According to HSE06, CaSrBa2C4O12 in Pm has a ΔH_f of -2.36 eV atom⁻¹. At the PBEsol level, WCr5 in Cmmm (remark: doubtful: it relaxed to a cell whose proportions differ from the given one's by over 8%) shows a volume per atom of 12.0 Å³ per atom. According to optPBE-vdW, Sn3Ge3S2Te4 in Cm has a volume per atom of 29.4 Å³ per atom. According to r2SCAN+SOC, In3GaS2Se4 in P1 has a calculated band gap E_g of 1.34 eV. At the r2SCAN level, TiNi2Si2 in P4/mbm shows a net magnetization of 0.00 μB per atom. According to PET-MAD-S 1.6 (machine-learned potential), SrRaSTe in R3m (+1% [0001] uniaxial strain) has a volume per atom of 36.6 Å³ per atom. According to HSEsol, Y2Ag2Te in P-6m2 (on the lattice of Y2Cu2Te) (remark: without LO-TO splitting) has a highest Γ-point phonon frequency of 328 1/cm. At the r2SCAN+D3(BJ) level, V2Ba2Se2OF2 in I4/mmm (-1.5% [100] uniaxial strain) (remark: not the ground state) shows a volume per atom of 19.0 Å³ per atom. According to PBEsol, Cs2La2ZnCdSe6 in Amm2 has a transverse elastic wave velocity in the polycrystal of 1.334 km s⁻¹ and a Θ_D (elastic) of 139.5 K. At the PBEsol level, MgZnO2 in P3m1 (3 + 3 superlattice) shows an average lattice thermal conductivity at 300 K of 28.46 W m-1 K-1, a lattice thermal conductivity κ_⊥ (normal to c) at 300 K of 35.96 W m-1 K-1, a lattice contribution to the c-axis thermal conductivity at 300 K of 13.46 W m-1 K-1 and a directionally averaged lattice thermal conductivity at 300 K without isotope scattering of 30.78 W m-1 K-1. According to HSE06, Rb4OSe in P4/mmm has a calculated direct band gap of 2.298 eV. At the r2SCAN level, Zn3STeSe in Cc shows a ΔH_f of -0.77 eV atom⁻¹.